With r2SCAN, we obtain for La3PtGe3 (#12) a net spin moment of 0.12 μ_B/atom. Calculations on BaDy2O4 (#62) with r2SCAN yield a principal component of the electric field gradient at the barium site of -10.1 ×10²¹ V/m², an asymmetry parameter of the electric field gradient at Ba of 0.32, a Ba quadrupolar coupling constant C_Q (absolute value) of 57.4 MHz and a highest zero-field quadrupole resonance frequency of the Ba nuclei of 29.2 MHz. With r2SCAN+rVV10 shifted to the HSE06 gap, we obtain for ZnInAlTe3Se (#1) a RI at 589 nm (vibration direction 57° from b) of 3.05, a 589 nm refractive index for polarization 10° off the c-axis of 3.19 and a refractive index n at 45° from [100] (λ = 589 nm) of 3.42. Calculations on Cr3C2 (#167) with r2SCAN yield a Cr 3d orbital occupancy per atom of 5.0, an occupied Cr 3d band center relative to the Fermi level of -2.88 eV, a C 2p orbital occupancy per atom of 3.3 and an occupied C 2p band center relative to the Fermi level of -4.97 eV. With r2SCAN, we obtain for CaRhAl4Si2 (P4/mmm) a bare plasma frequency ω_pl of 3.54 eV, a square root of the mean-square Fermi velocity of 7.22 ×10⁵ m/s, a ρ_0λ product of 30.4 ×10⁻¹⁶ Ω m², a minimum unscreened plasma frequency of 2.59 eV, a Drude plasma energy (maximum over directions) of 3.93 eV and a ρλ along the most favorable axis of 25.1 ×10⁻¹⁶ Ω m². With r2SCAN+rVV10, we obtain for (NH4)4HgBr6 (#128) a shortest N–H bond length of 1.02 Å, a shortest H–Br bond length of 2.33 Å and a shortest Hg–Br bond length of 2.54 Å. With r2SCAN shifted to the HSE06 gap, we obtain for La2HgOsO8 (C2/m) a RI at 589 nm (along b) of 2.95, a refractive index n at 34° from [100] (λ = 589 nm) of 3.15 and a 589 nm refractive index for polarization 39° off the c-axis of 3.39. Calculations on Sr2Co2Ge2C (#12) with r2SCAN yield a logarithmic volume derivative of the magnetic moment of 3.05 and a hydrostatic bulk modulus of 59.9 GPa.